Calculated properties

DD-r2SCAN run on 4H-SiC, Mg_Si–V_Si complex, on the quasi-cubic site of Si and the quasi-cubic site of Si, net spin 0 μB at charge 0 and 1 μB at charge -1, in a metastable form at charge 0 (remark: the same atoms are lower as another defect; may be a broken-symmetry spin state) finished: acceptor ionization energy (−/0) = 0.81 eV, (−/0) level's depth below the conduction band minimum = 2.69 eV
DFT-HSE06 run on free-standing 2H-MoSe2 monolayer with an adsorbed N atom (remark: the same atoms are lower as another defect; a charge is only barely stable; such values missed their lab check) finished: (0/+) level relative to the valence band maximum = 0.12 eV, donor ionization energy (0/+) = 1.85 eV, (+1/0) charge transition level relative to the vacuum level = -5.60 eV
DFT-r2SCAN run on rutile SnO2, Ag_Sn, net spin 2 μB at charge -1 and 1 μB at charge -2 (remark: one charge would lose its carrier to a band; this method missed its lab check) finished: (2−/−) level relative to the valence band maximum = 2.22 eV, (2−/−) level's depth below the conduction band minimum = -0.45 eV
DFT-r2SCAN run on monoclinic HfO2, Ca_Hf–H_i complex, net spin 1 μB at charge 0 and 0 μB at charge -1 (remark: one charge is never the lowest (negative U); this method missed its lab check) finished: acceptor ionization energy (−/0) = 0.06 eV, (−/0) level's depth below the conduction band minimum = 4.53 eV
HISS run on InGaZnO4 (P2/m), Li_Zn–F_i complex, with its cations ordered, net spin 2 μB at charge 0 and 1 μB at charge -1 (remark: the same atoms are lower as another defect; this method missed its lab check) finished: acceptor ionization energy (−/0) = 1.39 eV, (−/0) level's depth below the conduction band minimum = 2.65 eV
DFT-HSE06 run on A-type La2O3, N_O, net spin 1 μB at charge +2 and 0 μB at charge +1 (remark: one charge is never the lowest (negative U)) finished: (+/2+) level relative to the valence band maximum = 2.06 eV, (+/2+) level's depth below the conduction band minimum = 3.18 eV
DFT-HSE06 run on bixbyite In2O3 (Ia-3), Sn on In's site next to a vacancy of In, on the In site with 6 O neighbours at a mean 2.18 Å and the In site with 6 O neighbours at a mean 2.19 Å, net spin 1 μB at charge +1 and 0 μB at charge 0 (remark: one charge is never the lowest (negative U)) finished: (0/+) level relative to the valence band maximum = 1.90 eV, donor ionization energy (0/+) = 0.71 eV
DFT-HSE06 run on sapphire (Al2O3), Ga_Al–V_O complex, net spin 0 μB at charge +2 and 1 μB at charge +1, in a metastable form at charge +2 (remark: one charge is never the lowest (negative U)) finished: (+/2+) level relative to the valence band maximum = 3.19 eV, (+/2+) level's depth below the conduction band minimum = 4.92 eV
DFT-r2SCAN run on Si, Bi_Si–Sb_Si complex, net spin 1 μB at charge +1 and 0 μB at charge 0 (remark: it has rearranged away from the named sites; the pair isn't bound at some charges; this method missed its lab check) finished: (0/+) level relative to the valence band maximum = 0.67 eV, donor ionization energy (0/+) = 0.10 eV
DFT-r2SCAN run on an extra Co atom in amorphous As2Se3, mean over cells' lowest sites (remark: not checked against measurements; a learned potential made the glass; the guest binds to a flaw of the glass in some cells; charge or spin leaves the guest in some cells; inside a band) finished: (2+/3+) level relative to the valence band maximum = -0.21 eV
DFT-r2SCAN run on substitutional N on the O site in amorphous Ga-Zn-O (Ga:Zn = 5:1), at an O site originally bonded to Ga at 1.81 Å, Ga at 1.92 Å, Zn at 2.02 Å (remark: a learned potential made the glass; not checked against measurements, and a related check on crystals missed; one site in one model) finished: (−/+) level relative to the valence band maximum = 0.99 eV
DFT-HSE06 run on monoclinic ZrO2 (P21/c), Mn_Zr, net spin 4 μB at charge +1 and 3 μB at charge 0 (remark: the spin is unsure; the host itself traps this carrier about as well) finished: (0/+) level relative to the valence band maximum = 0.66 eV, donor ionization energy (0/+) = 4.63 eV
G₀W₀@r2SCAN + r2SCAN relaxation energies run on HfZrO4 (P21), Rh_Hf, an ordered alloy (remark: less sure for a partly filled d or f shell; the host's gap may be too narrow; not converged with the cell's size; not checked against measurements) finished: acceptor ionization energy (−/0) = 2.08 eV, (2−/−) level relative to the valence band maximum = 3.71 eV, (3−/2−) level relative to the valence band maximum = 4.24 eV
DFT-HSE06 run on wurtzite GaN (P63mc), Al on Ga's site next to Li on Ga's site, net spin 3 μB at charge +1 and 2 μB at charge 0 (remark: the same atoms are lower as another defect; the spin is unsure) finished: (0/+) level relative to the valence band maximum = 0.05 eV, donor ionization energy (0/+) = 3.16 eV
DD-RSH-CAM run on trigonal YOF, Au_Y (remark: spin-orbit coupling matters here, and is left out; less sure for a partly filled d or f shell; the host's gap may be too wide) finished: acceptor ionization energy (−/0) = 3.88 eV, (−/0) level's depth below the conduction band minimum = 4.64 eV, (2−/−) level relative to the valence band maximum = 4.32 eV, (2−/−) level's depth below the conduction band minimum = 4.20 eV, (4−/2−) level relative to the valence band maximum = 6.60 eV, (4−/2−) level's depth below the conduction band minimum = 1.92 eV
DFT-r2SCAN run on single In interstitial in densified amorphous SiO2, mean over cells' lowest sites (remark: not checked against measurements; the glass is a bond-switching model) finished: (+/3+) level relative to the valence band maximum = 0.69 eV, (0/+) level relative to the valence band maximum = 5.13 eV